DFT results

| compound | case | method | remark | O 1s BE shift (initial state only) vs. mean O BE of the defect-free film [eV] | O 1s binding energy shift in the initial-state approximation, relative to the same atom without the defect [eV] |
|---|---|---|---|---|---|
| amorphous InGaZnO4 of low density (5.53 g/cm³) | O atom (bonded to 1 In, 1 Ga and 2 Zn; to 1 Ga and 2 Zn without the defect; 3.56 Å from the defect) at an O vacancy (charge +2; the missing O was bonded to 1 In, 2 Ga and 1 Zn; nearest metals In at 2.4 Å, Ga at 2.5 Å, Zn at 2.5 Å, Ga at 2.7 Å and Ga at 3.3 Å) | DFT (r2SCAN) | not checked against measurements; a learned potential made the glass; without the cell's charged background, about 0.2 eV higher per unit of positive charge; with the core hole its sign may differ | -0.12 | 0.06 |